First-principles data

Rh(100) with adsorbed cyclo-CCHCH(O)CHCH
functional: rev-vdW-DF2
d_min(O–Rh), adsorbate O to surface Rh: 2.10 angstrom
d_min(C–Rh), adsorbate C to surface Rh: 2.05 angstrom
adsorbate O–C bond length: 1.46 angstrom
d_max(C-C) within the adsorbate: 1.54 angstrom